compound  system  method  remark  q (stable for all E_F in the 4H-SiC gap) [e]
Si dangling bond (backed by three C) with added SH near the interface of SiO2 on the polar faces of 4H-SiC (model 3)  interface 1 (SiO₂ on the silicon face, (0001), of 4H-SiC), 0.7 Å into the 4H-SiC  r²SCAN  one site in one model; shallow levels aren't counted; a lower structure may be missing; its depth differs with its charge  0.00